| compound | space group | case | expt. | functional | result |
|---|---|---|---|---|---|
| YC6 | R-3m | using the CaC6 cell parameters | - | r2SCAN+SOC | density of electronic states g(E) within roughly 0.2 eV on either side of the Fermi level 0.217 states/eV per atom |
| PdSrP | I41md | uniaxial [100] strain of -1.5%, laterally clamped | - | DFT-LDA | density of electronic states g(E) within roughly 0.2 eV on either side of the Fermi level 0.404 states/eV per atom; strain energy 1.967 meV atom⁻¹; uniaxial stress σ (positive in tension) -2.074 GPa |
| Al3Rh2Ta | P4/mmm | - | - | HSE | density of electronic states g(E) within roughly 0.2 eV on either side of the Fermi level 0.268 states/eV per atom |
| Ga2La3 | I4/mmm | -1.5% (001) biaxial strain | - | GGA-PBEsol | density of electronic states g(E) within roughly 0.2 eV on either side of the Fermi level 1.031 states/eV per atom; strain energy 1.087 meV atom⁻¹; average in-plane normal stress (+ tensile, − compressive) -0.528 GPa |
| Rh2SrB2N | I4/mmm | 2.5 GPa | - | r²SCAN | density of electronic states g(E) within roughly 0.2 eV on either side of the Fermi level 0.226 states/eV per atom |
| V3IrGeSi3 | R3 | on the lattice of Co3IrGeSi3 | - | r2SCAN+rVV10 | density of electronic states g(E) within roughly 0.2 eV on either side of the Fermi level 0.668 states/eV per atom |
| ZrSc2In | P4/mmm | - | - | WC | density of electronic states g(E) within roughly 0.2 eV on either side of the Fermi level 0.966 states/eV per atom; ⟨v_F⟩ 2.790 10⁵ m/s |
| L12 GaFe3 | - | - | GaFe3 (Fm-3m): ordered moment = 1.5 μB (for Fe, 298 K, site A) | HISS | density of electronic states g(E) within roughly 0.2 eV on either side of the Fermi level 0.585 states/eV per atom; spin polarisation in the vicinity of the Fermi level -61.14 %; maximum local spin moment 3.060 μ_B |
| PtIrNiMn | Pmmm | - | - | r²SCAN | density of electronic states g(E) within roughly 0.2 eV on either side of the Fermi level 0.903 states/eV per atom; ⟨v_F⟩ 3.318 10⁵ m/s; spin polarisation in the vicinity of the Fermi level 33.56 %; maximum local spin moment 3.626 μ_B |
| ZnHf2N | R-3m | +2.4% (0001) biaxial strain, out-of-plane dimension fixed | - | MS-B86bl | density of electronic states g(E) within roughly 0.2 eV on either side of the Fermi level 0.374 states/eV per atom; strain energy 18.36 meV atom⁻¹; average in-plane normal stress (+ tensile, − compressive) 7.792 GPa |
| WP2 | C2/m | -1.5% uniaxial strain along [100] | - | SG4 | density of electronic states g(E) within roughly 0.2 eV on either side of the Fermi level 0.265 states/eV per atom; strain energy 4.344 meV atom⁻¹; uniaxial stress σ (positive in tension) -6.519 GPa |
| Ga4N3Sb | P3m1 | using the Ga4N3As cell parameters | - | GGA-PBEsol | density of electronic states g(E) within roughly 0.2 eV on either side of the Fermi level 0.346 states/eV per atom |